Q: What does HSE06 on r²SCAN+rVV10 geometries give for polar orthorhombic (Pca21) Hf0.5Zr0.5O2 with Al on 6.25% of the cation sites, Y on 6.25% of the cation sites and compensating vacancies on 3.12% of the O sites (stress-free, one quasi-random Hf14Zr14Al2Y2O62 cell, uniform polarization reversal with oxygen crossing the cation planes, through Pbcm) (remark: not checked against measurements)?
A: The ferroelectric switching barrier is 176.1 meV per formula unit.

Q: What does LDA give for wurtzite-type GaN with scandium on 50% of the cation sites, segregated to every second (0001) plane (stress-free, Ga24Sc24N48 cell, lowest unconstrained path found for polarization reversal in 48 formula units) (remark: not checked against measurements)?
A: The ferroelectric switching barrier is 66.3 meV per formula unit.

Task: estimate the r²SCAN+rVV10 result for polar orthorhombic (Pca21) Hf0.5Zr0.5O2 with Ga on 3.12% of the cation sites, Sc on 3.12% of the cation sites and compensating vacancies on 1.56% of the O sites (stress-free, one quasi-random Hf15Zr15GaScO63 cell, lowest unconstrained path found for polarization reversal in 32 formula units) (remark: not checked against measurements).
Answer: ferroelectric switching barrier 44.8 meV per formula unit

Task: estimate the r2SCAN result for Sc- and F-doped o-ZrO$_2$ (Pca2₁), Sc on 6.25% of cation sites and F on 3.12% of anion sites (stress-free, one quasi-random Zr30Sc2O62F2 cell, uniform polarization reversal with oxygen crossing the cation planes, through Pbcm) (remark: not checked against measurements).
Answer: ferroelectric switching barrier 134.9 meV per formula unit, reaction energy of polarization switching, E$_{final}$ − E$_{initial}$, without dopant rearrangement 0.0 meV per formula unit and ½ΔP on switching, c-axis component 66.0 μC/cm2